Simulation summary

| compound | case | theory | remark | core-level Ta 4f7/2 binding-energy shift (relative to the substrate's own line) [eV] |
|---|---|---|---|---|
| bare θ-TaN(0001), ending in Ta | surface Ta atom (bonded to 3 N, and to O and 2 C of the adsorbate; 0.1 Å above the adsorbate-free surface's top heavy atom) beside reacted Mo(CO)6 (split into C5MoO5 (on Ta) and CO (on Ta)), surface coverage 1.12 nm⁻² | PBEsol ΔSCF on r²SCAN+rVV10 geometries | its lab check passed, but had no case like this; the surface is metastable, as it has a lower form; other products may be lower | 0.11 |